First-principles data

a-SiO2 (4.1 OH/nm²), (1-ethyl-1,4-cyclohexadiene)(ethylbenzene)ruthenium adsorbed on a full inhibitor layer of bis(dimethylamino)dimethylsilane (bound by SiMe2(NMe2)2 + H* → SiC4H12N* + C2H7N; 2.1 per nm²), less one molecule per cell,, slab cell with a surface area of 1.45 nm² / optB88-vdW//r²SCAN+rVV10 (remark: not checked against measurements; one patch of a glass that a learned potential made; the reference layer relaxed to a lower form; the slab has a lower form) / adsorption energy for molecular (undissociated) adsorption, negative if favourable: -1.42 eV